First-principles data

Within RPBE//rev-vdW-DF2, Ti(CH<sub>3</sub>)Cl<sub>2</sub>* dissociation into TiCl<sub>2</sub>* and CH<sub>3</sub>* on the N/Ti-terminated TiN(100) surface is found to have an activation barrier from the adsorbed reactant of 1.27 eV.
The band of the O-H stretch of weakly hydrogen-bonded OH bonded to Si (the higher in wavenumber of 2 such; 3 modes per cell) at the reacting site before the step O-H* + HfCl4 → O-HfCl3* + HCl on hydroxylated (101) face of α-cristobalite SiO<sub>2</sub> with 4.9 OH nm⁻² present as single silanols (1.6 nm² cell) was studied in PBEsol, where its mean length of the stretching bonds equals 0.979 Å.